Computed values

formula & case & method & remark & result \\
\hline
Pca21 Y:HfO2 (6.25% Y on the cation sublattice, 1.56% compensating V_O on the O sublattice, dopants filling adjacent (001) cation planes in sequence) & unstressed, Hf30Y2O63 simulation cell, uniform polarization switching through a tetragonal intermediate structure & PBEsol & - & spontaneous polarization (half the charge switched along c) 50.1 μC/cm² \\
single Au adatom at a square-microfacet (A-type) step on the Rh(111) surface & - & transition-state theory on r2SCAN+rVV10 with PBEsol's prefactor & this method missed its lab check on barriers; the slab's magnetism may be an artefact; the prefactor is assumed, and may be tenfold off & rate per path of descending the step by exchange (25 °C) 0.089 s⁻¹; rate per path of descending the step by exchange (100 °C) 39 s⁻¹; rate per path of descending the step by exchange (250 °C) 39000 s⁻¹; rate per path of descending the step by exchange (400 °C) 1.8e+06 s⁻¹ \\
transformation of HF plus SiF3(AsH2) into SiF4 plus AsH3 under aqueous conditions & in pure water, 1 M undissociated molecules, continuum solvation only & LC-ωPBE-D3(BJ)/SMD//B3LYP-D4 & checked against only a few measurements; the continuum hydrates HF too weakly & Gibbs energy of reaction at 25 °C -84.8 kJ/mol \\
rutile TiO2 & ruthenium atom occupying a titanium lattice site (Ru_Ti), charge 0, spin 1, about D2h symmetry, nucleus: O with 3 Ti at 1.91 to 1.99 Å, 5.39 Å from the atom with the most spin, mean of 4 alike & PBEsol on HSE06 geometries & - & isotropic ¹⁷O hyperfine coupling a -0.18 MHz; axial ¹⁷O hyperfine coupling b (A∥ = a + 2b) -0.33 MHz; net spin on the atom (in its Voronoi cell) 0.005 electrons \\
exchange reaction RuOF4(g) + Al(CH3)2Cl(g) → RuOClF3(g) + Al(CH3)2F(g) & - & CCSD(T)//ωB97X-D3(BJ) & not checked against measurements & reaction enthalpy at 298 K -71.1 kJ/mol \\
bare Mo(110) & surface Mo atom (bonded to 10 Mo, and to Ti and I of the adsorbate; level with the adsorbate-free surface's top heavy atom; one of 2 alike) beside intact adsorbed TiI4, coverage 0.89 per nm² & r2SCAN ΔSCF on r2SCAN+rVV10 geometries & its lab check passed, but had no case like this; partly dissociated, with a bond stretched by over 18%; at best metastable, as a reacted form is lower & core-level Mo 3d5/2 binding energy (from the Fermi level, calibrated to one measured line) 227.49 eV; core-level Mo 3d5/2 binding-energy shift (relative to the substrate's own line) -0.41 eV; initial-state part of the Mo 3d5/2 shift (relative to the substrate's own line) -0.37 eV; final-state (screening) part of the Mo 3d5/2 shift (relative to the substrate's own line) -0.04 eV \\
bare Ti(0001) & ordered monolayer of the thiol C6H6S (R-SH → RS* + ½ H2, R = phenyl), 3.37 molecules per nm², 1 per cell & optB88-vdW on rev-vdW-DF2 geometries & this kind of calculation missed its lab check; r2SCAN+rVV10's magnetism here may be an artefact; such changes were mostly too negative; noisy by about 0.05 eV; a ring has leant over, and binds through its carbons; without spin, though the layer may be magnetic & change in work function on coating -0.97 eV \\
adsorbate-free Ru(0001) & C atom (bonded to 4 C; C-C 1.52 to 1.54 Å) of intact adsorbed 2,2,6,6-tetramethyl-3,5-heptanedione (enol), adsorbed at a surface density of 0.63 × 10¹⁴ per cm² & r2SCAN+rVV10 & - & height above the adsorbate-free surface's top heavy atom 3.1 Å \\
Nb_3 cluster on monolayer MoTe2 & not reacted with the substrate & PBEsol & the same calculation in r2SCAN+rVV10 missed its lab check; the heaped form may be barely stable, or a saddle & energy of the heaped or upright form less the flat-lying form 1.07 eV \\
a-In2O3 & In atom (bonded to 5 O; 3.43 Å from the defect) at interstitial H (charge -1; as H on metal; nearest metals In at 1.9 Å, In at 2.7 Å, In at 2.9 Å, In at 3.1 Å and In at 3.2 Å) & LAK on r2SCAN geometries & such values missed their lab check, which had only other elements; a learned potential made the glass; usually not the lowest form at this charge & quadrupole coupling C_Q of ¹¹⁵In -155 MHz \\
Si & tellurium-vacancy complex (V_Si–Te_Si), charge 0, spin 1, about C3v symmetry, nucleus: Si with 4 Si at 2.36 Å, 3.95 Å from the atom with the most spin, mean of 3 alike & HSE06 & the ground state is unsure & net spin on the atom (in its Voronoi cell) 0.022 electrons; net s spin on the atom (in its PAW sphere) 0.002 electrons; net p spin on the atom (in its PAW sphere) 0.009 electrons; net d spin on the atom (in its PAW sphere) 0.001 electrons \\
amorphous In-Zn oxide (In:Zn = 1:2) & Zn atom (bonded to 4 O at 1.90 to 2.05 Å), defect-free, quenched sample 5 & LAK on r2SCAN geometries & such values missed their lab check; a learned potential made the glass & quadrupole coupling C_Q of ⁶⁷Zn 26.8 MHz \\